DFT results

* InGaZnO4 (R3m) with Nb on 6.25% of the In sites (7.7×10²⁰ cm⁻³), crystal with Ga and Zn in separate layers, periodic array of neutral dopants, at the undoped r2SCAN lattice, site symmetry 3m, no spin-orbit coupling: LAK on r2SCAN geometries (remark: not checked against measurements; another form is close in energy, and other methods may prefer it) mean energy of the lowest minority-spin Nb d level in the conduction band above the valence band edge 3.77 eV, bottom of the lowest-lying minority-spin niobium d band in the conduction band above the valence-band edge 3.72 eV, top of the lowest niobium d level, minority spin, in the conduction band, above the valence band edge 3.84 eV, occupancy of the lowest Nb d level in the conduction band, minority spin 0.0 %, percentage of the lowest minority-spin Nb d level in the conduction band residing on Nb 71 %